First-principles data

Si₅GeSn₄ (I4̄m2), B-for-Si substitution (site 3 of 3), 1/15 substitution by LDA (remark: doubtful: it includes the strain energy of another functional's geometry) => substitution energy 1.20 eV
YSc2Rh3 (P4/mmm), Au substituting for Rh (13-fold site), 1 in 12 by LDA (remark: doubtful: it includes the strain energy of another functional's geometry) => substitution energy 0.34 eV
LuSBr (Pmmn), Se-for-S substitution, 1/8 substitution by PET-OMat-S+D3(BJ) (machine-learned potential) => substitution energy 0.68 eV
AlGeP (P3m1), Pb-for-Ge substitution (next to 1 Al and 3 Ge), 1/8 substitution by PET-OMAD-S (machine-learned potential) => substitution energy 1.12 eV
Zr2PdGe2 (C2/m), Si substituting for Ge (next to 1 Ge, 3 Pd and 5 Zr), 1 in 12 by r2SCAN => substitution energy -0.43 eV
Sc5Ga3 (C2/m), Hf substituting for Sc (site 3 of 4), 1 in 20 by r2SCAN => substitution energy 0.31 eV
TaW₃Se₆Te₂ (P6̄m2), Fe-for-W substitution (next to 3 Se and 3 Te), 1/9 substitution by PET-OMat-S (machine-learned potential) (remark: doubtful: it includes the strain energy of another functional's geometry) => substitution energy 1.11 eV
InGaAl₂O₆ (R3m), Ge-for-Ga substitution, 1/4 substitution by optPBE-vdW (remark: doubtful: it includes the strain energy of another functional's geometry) => substitution energy 2.17 eV
SrMg₅In₂ (Immm), Sn-for-In substitution, 1/6 substitution by PBEsol => substitution energy -0.42 eV
CaCoNiGe₂ (I4̄m2), Fe-for-Co substitution, 1/5 substitution by HSE06 (remark: doubtful) => substitution energy 0.23 eV
SrIrZn2 (P63/mmc), Al substituting for Zn, 1 in 16 by HSE06 (remark: doubtful: the cells may differ in a second way, such as a distortion that only some of them made, so their differences needn't come from the stated change) => substitution energy -0.91 eV
V₃P (Pm3̄n), As-for-P substitution, 1/8 substitution by PET-MAD-S 1.6 (machine-learned potential) => substitution energy 0.82 eV
Mo3NiB3 (Cmcm), Cr substituting for Mo (15-fold site), 1 in 18 by r2SCAN+rVV10 => substitution energy 0.64 eV
CaCo₂SiP (I4mm), Fe-for-Co substitution, 1/10 substitution by SevenNet-0 (machine-learned potential) => substitution energy 0.24 eV
Cu2ZnSnO4 (C2/m), Cd substituting for Zn, 1 in 4 by HSE06 => substitution energy 0.88 eV
β-Ga2Se3 (Cc), Nb substituting for Ga (site 2 of 2), 1 in 12 by r2SCAN+D3(BJ)-ATM => substitution energy 1.08 eV